Computed values

gaseous TiCpH2⁻, triplet, anion of: (cyclopentadienyl)dihydridotitanium; ωB97X-D3(BJ); shortest Ti-C distance (center to ligand): 2.378 Å; longest Ti-C distance (center to ligand): 2.441 Å; Ti-H distance (center to ligand): 1.880 Å; smallest Cp-Ti-H angle: 124 degrees; largest Cp-Ti-H angle: 126 degrees; H-Ti-H angle: 110 degrees
gaseous TiEt3; PBE0-D3(BJ); shortest Ti-C distance (centre to ligand): 2.079 Å; longest Ti-C distance (centre to ligand): 2.090 Å; intrinsic atomic orbital charge on the central Ti: 1.17 e; Bader charge on the central Ti: 1.61 e
gaseous TiCp(OMe)3⁻, doublet, anion of: (cyclopentadienyl)trimethoxotitanium; ωB97X-D3(BJ); shortest Ti-C distance (center to ligand): 2.405 Å; longest Ti-C distance (center to ligand): 2.572 Å; shortest Ti-O distance (center to ligand): 1.915 Å; longest Ti-O distance (center to ligand): 1.929 Å; smallest Cp-Ti-O angle: 111 degrees; largest Cp-Ti-O angle: 122 degrees
gaseous TiCp(OMe)2, name: (cyclopentadienyl)dimethoxotitanium; ωB97X-D3(BJ); shortest Ti-C distance (center to ligand): 2.342 Å; longest Ti-C distance (center to ligand): 2.374 Å; Ti-O distance (center to ligand): 1.811 Å; smallest Cp-Ti-O angle: 121 degrees; largest Cp-Ti-O angle: 124 degrees; O-Ti-O angle: 115 degrees
gaseous TiCpBr3⁺, doublet, cation of: tribromo(cyclopentadienyl)titanium; ωB97X-D3(BJ); shortest Ti-C distance (center to ligand): 2.289 Å; longest Ti-C distance (center to ligand): 2.312 Å; shortest Ti-Br distance (center to ligand): 2.288 Å; longest Ti-Br distance (center to ligand): 2.429 Å; smallest Br-Ti-Br angle: 72 degrees; largest Br-Ti-Br angle: 109 degrees
gaseous Ti(MeCp)Br3⁻, doublet, anion of: tribromo(methylcyclopentadienyl)titanium; ωB97X-D3(BJ); shortest Ti-C distance (center to ligand): 2.316 Å; longest Ti-C distance (center to ligand): 2.384 Å; shortest Ti-Br distance (center to ligand): 2.478 Å; longest Ti-Br distance (center to ligand): 2.509 Å; smallest Br-Ti-Br angle: 98 degrees; largest Br-Ti-Br angle: 106 degrees
gaseous TiCpMe3⁻, doublet, anion of: (cyclopentadienyl)trimethyltitanium; ωB97X-D3(BJ); shortest Ti-C distance (center to ligand): 2.180 Å; longest Ti-C distance (center to ligand): 2.519 Å; smallest C-Ti-C angle: 95 degrees; largest C-Ti-C angle: 110 degrees; smallest C-Ti-Cp angle: 113 degrees; largest C-Ti-Cp angle: 129 degrees
gaseous Ti(C5Me5)(OiPr)3; PBE0-D3(BJ); shortest Ti-C distance (centre to ligand): 2.361 Å; longest Ti-C distance (centre to ligand): 2.404 Å; shortest Ti-O distance (centre to ligand): 1.792 Å; longest Ti-O distance (centre to ligand): 1.842 Å; intrinsic atomic orbital charge on the central Ti: 1.43 e; Bader charge on the central Ti: 2.17 e
gaseous Ti(MeCp)I3⁺, doublet, rearranged, cation of: triiodo(methylcyclopentadienyl)titanium; ωB97X-D3(BJ); shortest Ti-C distance: 2.277 Å; shortest Ti-I distance: 2.483 Å
gaseous TiCpF⁺, doublet, cation of: (cyclopentadienyl)fluorotitanium; ωB97X-D3(BJ); shortest Ti-C distance (center to ligand): 2.264 Å; longest Ti-C distance (center to ligand): 2.325 Å; Ti-F distance: 1.756 Å; Cp-Ti-F angle: 178 degrees
gaseous TiCpMe3, name: (cyclopentadienyl)trimethyltitanium; ωB97X-D3(BJ); shortest Ti-C distance (center to ligand): 2.078 Å; longest Ti-C distance (center to ligand): 2.368 Å; smallest C-Ti-C angle: 103 degrees; largest C-Ti-C angle: 104 degrees; C-Ti-Cp angle: 115 degrees